First-principles data

Formula & Case & Functional & Remark & Binding energy of occupied level 7, counted from the highest, with levels of like energy grouped [eV] & Binding energy of occupied level 8, counted from the highest, with levels of like energy grouped [eV] & Binding energy of occupied level 9, counted from the highest, with levels of like energy grouped [eV] & Binding energy of occupied level 10, counted from the highest, with levels of like energy grouped [eV] & Binding energy of occupied level 11, counted from the highest, with levels of like energy grouped [eV] & Binding energy of occupied level 12, counted from the highest, with levels of like energy grouped [eV] \\
\hline
gaseous HfF4(NCMe) & name: (acetonitrile)tetrafluorohafnium & G0W0@ωB97X-D3(BJ)//ωB97X-D3(BJ) & not checked against measurements & 15.4 & 16.7 & 17.5 & 19.0 & 26.5 & 30.5 \\